DFT results

r2SCAN run on In2Te5 [I4/m], ε_biax = -3% in the (001) plane finished: energy difference ΔE with respect to the unstrained lattice = 7.957 meV per atom, average in-plane stress (tensile positive) = -1.332 GPa
PBEsol run on antiperovskite Ca3OSn, ε_biax = +0.75% in the (111) plane finished: energy difference ΔE with respect to the unstrained lattice = 1.106 meV per atom, average in-plane stress (tensile positive) = 1.072 GPa
MACE-MPA-0 (machine-learned potential) run on BeHg3S3Te [R3m], uniaxial strain ε = -0.8% along [1-100] finished: energy difference ΔE with respect to the unstrained lattice = 0.227 meV per atom, σ (uniaxial, tension positive) = -0.353 GPa
PET-OMAD-S (machine-learned potential) run on BaPt2Zn2 [I4/mmm], shear strain of +1.12% between the [100] and [001] directions finished: energy difference ΔE with respect to the unstrained lattice = 0.300 meV per atom, τ = 0.413 GPa
rVV10 run on SbS2 [C2/m], -0.5% biaxial strain in the (001) plane finished: energy difference ΔE with respect to the unstrained lattice = 0.322 meV per atom, average in-plane stress (tensile positive) = -0.427 GPa
rVV10 run on ordered W0.25Mo0.75Se2 [P-6m2], uniaxial strain ε = -0.75% along [11-20] finished: energy difference ΔE with respect to the unstrained lattice = 0.586 meV per atom, σ (uniaxial, tension positive) = -1.184 GPa
PBEsol run on ordered Cd0.6Hg0.4Se [R3m], ε_biax = +1% in the (10-10) plane finished: energy difference ΔE with respect to the unstrained lattice = 1.176 meV per atom, average in-plane stress (tensile positive) = 0.671 GPa
MS-B86bl run on scheelite-type O4ScV [I4_1/a], under biaxial strain of +1.5% in the (001) plane, other dimensions fixed finished: energy difference ΔE with respect to the unstrained lattice = 4.775 meV per atom, average in-plane stress (tensile positive) = 5.573 GPa
PBEsol+D3 run on H5KNa2Zn [Immm], ε_biax = -0.5% in the (001) plane finished: energy difference ΔE with respect to the unstrained lattice = 0.340 meV per atom, average in-plane stress (tensile positive) = -0.375 GPa
SevenNet-0 (machine-learned potential) run on PbSSeSn [R3m], ε_biax = -3% in the (0001) plane finished: energy difference ΔE with respect to the unstrained lattice = 6.212 meV per atom, average in-plane stress (tensile positive) = -1.178 GPa
r²SCAN+D3(BJ) run on Al2B3N5 [R3m], -0.75% biaxial strain in the (0001) plane finished: energy difference ΔE with respect to the unstrained lattice = 1.867 meV per atom, average in-plane stress (tensile positive) = -5.318 GPa
rev-vdW-DF2 run on BaCO3 [R3m], ε_biax = +1% in the (0001) plane finished: energy difference ΔE with respect to the unstrained lattice = 0.817 meV per atom, average in-plane stress (tensile positive) = 0.953 GPa